{"formula": "Pt₃ThCa(100) surface", "sg": "Cmmm", "xc": "r2SCAN+rVV10", "work function [eV]": 3.46}
{"formula": "Si, doped with 10^15.3 cm⁻³ In, grown at 1100 °C", "xc": "HSE (25% exact exchange in Si, 33% in Ge) defect energies with mass action", "remark": "an upper limit", "decimal logarithm of the compensation charge density in cm⁻³": 12}
{"formula": "OsRe₄TiN₂", "sg": "P6̄m2", "xc": "GGA-PBEsol", "formation enthalpy [eV atom⁻¹]": -0.53}
{"formula": "Cd₂Ti₂O", "sg": "P3̄m1", "xc": "r²SCAN", "V/N [Å^3/atom]": 15.4}